orthorhombic VO(SO4)·5H2O | r²SCAN+U+rVV10 | unsigned quadrupole coupling constant (QCC) of S: 2.14 MHz | frequency of the uppermost S NQR line: 1.17 MHz
FePd4 (No. 87) | DFT-r2SCAN | Fe 3d PDOS at E_F (states/eV/Fe atom): 1.34 | Pd 4d PDOS at E_F (states/eV/Pd atom): 0.54
Co3PtSe8 (No. 12) | r²SCAN+rVV10 | spectral position of the reflectivity minimum: 650 nm | reflectance at the dip: 45 %
Zr2GeSiTe2 (No. 115) | r²SCAN+rVV10 | mean imaginary dielectric constant ε₂ due to interband transitions at wavelengths of 800 to 2500 nm: 17
BaMg2Sn4 (Immm) | DFT-r2SCAN | plasma frequency: 3.77 eV | root mean square (RMS) electron velocity on the Fermi surface: 7.93 ×10⁵ m/s | figure of merit ρ_0λ: 28.4 ×10⁻¹⁶ Ω m² | ħω_p,min: 3.06 eV | highest plasma frequency ω_p in any direction: 4.43 eV | best-axis ρλ: 21.5 ×10⁻¹⁶ Ω m²
BiVSbO6 (No. 15) | r²SCAN+U | bulk-to-shear modulus ratio: 2.25 | longitudinal sound velocity v_L: 5.86 km/s | S-wave velocity V_S: 3.10 km/s | average elastic wave velocity v_m: 3.46 km/s | Debye temperature: 439 K | theoretical minimum κ_L: 1.2 W m-1 K-1
Eu4As2O (No. 139) | r²SCAN+rVV10 | single-crystal elastic constant C11: 132 GPa | single-crystal elastic constant C12: 21.8 GPa | single-crystal elastic constant C13: 28.0 GPa | single-crystal elastic constant C33: 114 GPa | single-crystal elastic constant C44: 27.5 GPa | single-crystal elastic constant C66: 33.0 GPa
Zr4Ag5 (No. 139) | DFT-r2SCAN | plasma frequency: 3.13 eV | root mean square (RMS) electron velocity on the Fermi surface: 3.41 ×10⁵ m/s | figure of merit ρ_0λ: 18.7 ×10⁻¹⁶ Ω m² | ħω_p,min: 2.96 eV | highest plasma frequency ω_p in any direction: 3.22 eV | best-axis ρλ: 18.3 ×10⁻¹⁶ Ω m²
NbVPt4 (Pmmm) | DFT-r2SCAN | volume: 15.2 Å3/atom
CdTl2SnPo4 (I-42m) | r²SCAN+rVV10 | shortest Sn–Po bond length: 2.89 angstrom | shortest Cd–Po bond length: 2.96 angstrom | shortest Tl–Po bond length: 3.63 angstrom
ThHfFe2H6 (R-3m) | DFT-r2SCAN | bulk modulus B: 145 GPa
C12H8N2O4Zn (No. 43) | r²SCAN+rVV10 | bulk-to-shear modulus ratio: 2.07 | longitudinal sound velocity v_L: 3.80 km/s | S-wave velocity V_S: 2.06 km/s | average elastic wave velocity v_m: 2.30 km/s | Debye temperature: 316 K | theoretical minimum κ_L: 0.94 W m-1 K-1